DFT results

amorphous InGaZnO4 (a-InGaZnO4), O atom (bonded to 1 In, 1 Ga and 1 Zn; 2.62 Å from the defect) at interstitial H (charge +1; as a hydroxyl; nearest metals In at 2.6 Å, In at 2.7 Å, Ga at 3.0 Å, Ga at 3.0 Å and Zn at 3.4 Å) by DFT-r2SCAN (remark: such values missed their lab check; a learned potential made the glass) → ¹⁷O C_Q 5.17 MHz, quadrupole asymmetry parameter η 0.04